- C4 Ge3 Ti1 (P3m1, No. 156): GFN1-xTB (tight binding) (remark: without LO-TO splitting) highest zone-center phonon frequency 744 cm⁻¹
- Cl2 Se2 Zr1 (P-1, No. 2): r²SCAN+D3(BJ) lattice constant a 6.485 Å, lattice constant b 6.905 Å, lattice constant c 7.149 Å, density 4.167 g/cm³, mean distance to the nearest neighbour 2.465 Å
- ordered Sc0.5Al0.5N (P4/mmm, No. 123), (001) biaxial strain, ε = +3.6%: PBEsol (remark: without LO-TO splitting) highest zone-center phonon frequency 656 cm⁻¹
- ordered NaAlS0.5Se1.5 (C2, No. 5): HSE06 calculated band gap 3.89 eV
- wurtzite beryllia, (10-10) biaxial strain, ε = +2%: r2SCAN energy relative to the unstrained cell 7.965 meV/atom, mean in-plane stress, positive in tension 9.535 GPa
- indium orthovanadate (Cmcm, No. 63), shear strain of +1.5% between the [010] and [001] directions: SCAN+rVV10 energy relative to the unstrained cell 0.380 meV/atom, shear stress 0.571 GPa
- In1 Mg1 Y2 (Fm-3m, No. 225): r²SCAN-L formation energy -0.38 eV per atom
- K1 Lu1 O2 (P6_3/mmc, No. 194): optPBE-vdW hole mass (harmonic mean over directions) 1.228 m_e, shear modulus (Hill average) 54.31 GPa, Young's modulus (Hill average) 136.0 GPa, elastic constant C11 202.1 GPa, elastic constant C12 54.75 GPa
- cuprous hexafluoroantimonate (R-3, No. 148): PBEsol volume 16.1 Å³ per atom
- ordered YRuGe0.5Si0.5 (P4mm, No. 99), under 4 GPa: HSE06 calculated band gap 0.00 eV
- Mo1 Si1 Ta1 (Fmmm, No. 69): HISS calculated band gap 0.00 eV
- GaAlP2 (C2/m): vdW-DF-C09 formation energy -0.29 eV per atom
- ordered Rb0.5K0.5SbS2 (C2, No. 5), (001) biaxial strain, ε = +1.6%: PBEsol+D3(BJ)+SOC calculated band gap 1.65 eV
- Hf4Ga2CN (P-3m1): PBEsol shear modulus (Hill average) 105.5 GPa, Young's modulus (Hill average) 259.0 GPa, elastic constant C11 294.2 GPa, elastic constant C12 73.10 GPa, elastic constant C13 107.0 GPa, elastic constant C33 261.3 GPa
- ordered Lu2P0.5As0.5Bi (P2/m, No. 10): PBEsol formation energy -1.11 eV per atom
- SrPbHgO2ICl (Cm): MGGAC calculated band gap 3.06 eV
- ordered Zn0.75Cd0.25S0.25Se0.25Te0.5 (Cm, No. 8): r2SCAN formation energy -0.68 eV per atom
- Mn3 Ni6 Pd2 Pt1 (C2/m, No. 12): PBEsol volume 12.0 Å³ per atom
- Sr2As2O2Se3 (C2/m): r2SCAN formation energy -1.58 eV per atom
- CuIn4AlTe8 (P-42m): PET-OMAD-S (machine-learned potential) (remark: without LO-TO splitting) highest zone-center phonon frequency 311 cm⁻¹
- Cd1 Li1 Na1 O4 Ti1 (I-4, No. 82), (001) biaxial strain, ε = -3%: PBEsol lowest optical phonon at the zone centre (negative if imaginary) 128.1 cm⁻¹, mean electronic relative permittivity 3.637, long-wavelength refractive index (mean over directions) 1.907, birefringence (extraordinary less ordinary index) 0.100
- Ba2 F1 O3 Sc1 (P4/nmm, No. 129), in the unit cell of Ba2YO3F: r²SCAN+D3(BJ)-ATM mean electronic relative permittivity 3.496, long-wavelength refractive index (mean over directions) 1.870, birefringence (extraordinary less ordinary index) -0.057
- Ca1 Cd2 Mg1 O4 (Cmmm, No. 65): MACE-MPA-0 (machine-learned potential) formation energy -2.02 eV per atom
- As1 Co1 Pd1 (F-43m, No. 216), in the unit cell of RuPdAs: r²SCAN+rVV10 spin polarisation near the Fermi level -16.94 %, largest spin moment on one atom 1.403 μB
- Be1 Mn1 O4 Zn2 (I-42m, No. 121), in the unit cell of MgBeZn2O4: PBEsol+DMFT largest lasting moment of a d shell in the paramagnet 4.807 μB, largest instantaneous moment of a d shell 4.827 μB
- Cu1 Sn1 Y2 (P4/mmm, No. 123): WC (remark: doubtful: it includes the strain energy of another functional's geometry) formation energy -0.47 eV per atom
- Ag1 B1 Te2 (I-42d, No. 122): PBEsol formation energy 0.19 eV per atom
- As1 Pd1 Sr1 (P6_3/mmc, No. 194): HSE12s density of states within about 0.2 eV of the Fermi level 0.424 states/eV per atom
- Al1 Mn1 Pt1 Rh1 (F-43m, No. 216), in the unit cell of MnCoPtAl: r2SCAN density of states within about 0.2 eV of the Fermi level 0.276 states/eV per atom, mean Fermi velocity 6.846 10⁵ m/s, spin polarisation near the Fermi level 33.81 %, largest spin moment on one atom 3.939 μB
- HgCdZn2Te4 (P-4m2): HSE06 (remark: doubtful: it includes the strain energy of another functional's geometry) formation energy -0.51 eV per atom
- Cu4 Hf1 W1 (F-43m, No. 216), in the unit cell of HfWZn4: HSE03 density of states within about 0.2 eV of the Fermi level 0.527 states/eV per atom, spin polarisation near the Fermi level -31.94 %, largest spin moment on one atom 2.124 μB
- SrMg2InSn (I4mm): HSE06 volume 28.0 Å³ per atom